At the DFT-LDA level, intermetallic Ti₄CoZn₃ [P4/mmm, no. 123] shows a density of states N(E) averaged over approximately EF ± 0.4 eV of 0.945 states/eV per atom.